{"formula": "HgGeTe2", "case": "sheet, +1.2% biaxial strain in its plane", "xc": "PBEsol", "average nearest-neighbor distance ⟨d_NN⟩ [angstrom]": 2.712, "geometric thickness (center to center of the outermost atoms) [angstrom]": 4.888, "shortest Ge–X distance (X in the first shell) [angstrom]": 2.648, "maximum first-shell bond length around germanium [angstrom]": 2.832}
{"formula": "beta-nickel monoaluminide", "case": "keeping the NiGa lattice", "xc": "PBE", "electronic density of states near the Fermi level (within about 0.2 eV) [states/eV per atom]": 0.439, "average Fermi velocity [10⁵ m/s]": 6.787, "largest atomic spin magnetic moment [Bohr magnetons]": 0.000}